DFT results

Compound & Symmetry & Method & Imaginary dielectric function ε$_{2}$ (interband only) at 0.5 eV & Imaginary dielectric function ε$_{2}$ (interband only) at 0.75 eV & Imaginary dielectric function ε$_{2}$ (interband only) at 1 eV & Imaginary dielectric function ε$_{2}$ (interband only) at 1.25 eV & Imaginary dielectric function ε$_{2}$ (interband only) at 1.5 eV & Imaginary dielectric function ε$_{2}$ (interband only) at 2 eV \\
\hline
KPu$_{2}$F$_{6}$ & I4/mmm & r2SCAN+U & 0.00 & 0.00 & 0.15 & 0.30 & 0.58 & 0.24 \\